compound & system & method & shortest nonbonded Se···O distance between adsorbate Se and surface O [Å] & largest adsorption-induced change in Se-H bond length [Å] \\
\hline
adsorbed H₂Se on alpha-quartz SiO₂(0001), 9.7 geminal SiOH/nm² & coverage 0.70 × 10¹⁴ cm⁻², molecular state & r2SCAN+rVV10 & 3.38 & 0.002 \\